compound & space group & system & functional & result \\
\hline
VNbO$_4$ & Cmmm, orthorhombic & +1% biaxial strain in the (010) plane & SevenNet-l3i5 (machine-learned potential) & total energy per atom referenced to zero strain 3.830 meV per atom; mean biaxial stress (tension positive) 5.198 GPa \\
Na$_2$SrGeS$_4$ & I$\bar{4}$2m, tetragonal & -1.5% uniaxial strain along [001] & r²SCAN & total energy per atom referenced to zero strain 0.967 meV per atom; uniaxial stress (tension positive) -0.794 GPa \\
WMo$_2$N$_3$ & C2/m, monoclinic & +2.25% shear strain between [001] and [010] & MACE-MPA-0 (machine-learned potential) & total energy per atom referenced to zero strain 3.177 meV per atom; τ 4.545 GPa \\
tetragonal BaTiO$_3$ & - & +1% biaxial strain in the (100) plane, other dimensions held & r²SCAN & total energy per atom referenced to zero strain 2.334 meV per atom; mean biaxial stress (tension positive) 2.784 GPa \\
alpha-AuO$_2$F$_6$ & - & +4.5% biaxial strain in the (001) plane, other dimensions held & rev-vdW-DF2 & total energy per atom referenced to zero strain 3.100 meV per atom; mean biaxial stress (tension positive) 1.528 GPa \\
TaW$_3$GeSi$_7$ & Cm, monoclinic & +4.5% uniaxial strain along [010] & PET-OMAD-S (machine-learned potential) & total energy per atom referenced to zero strain 24.50 meV per atom; uniaxial stress (tension positive) 12.57 GPa \\
forsterite (Mg$_2$SiO$_4$) & Pnma, orthorhombic & +0.75% uniaxial strain along [100] & PET-MAD-S 1.6 (machine-learned potential) & total energy per atom referenced to zero strain 0.308 meV per atom; uniaxial stress (tension positive) 1.265 GPa \\
HfZrTi2O8 & Pm & +3% shear strain between [100] and [010] & PET-OMAD-S (machine-learned potential) & total energy per atom referenced to zero strain 0.904 meV per atom; τ 0.536 GPa \\